DFT results

amorphous SiO2 with 2.1 OSiMe3 and 2.1 OH per nm², recoil ejection of Si(CH3)3 from the surface, kick along the outward normal to the group Si(CH3)3 as a whole, which has 1 Si-O bond to the surface and whose Si lies 2.09 Å below the highest atom, 1.45 nm² cell at 0 K, one trajectory after a recoil of 11.59 eV | r2SCAN molecular dynamics (remark: a learned potential made the glass) | mag. moment on the Si(CH3)3 (atomic spheres, 104.8 fs) 0.00 μB | mag. moment on the Si(CH3)3 (atomic spheres, 133.3 fs) 0.19 μB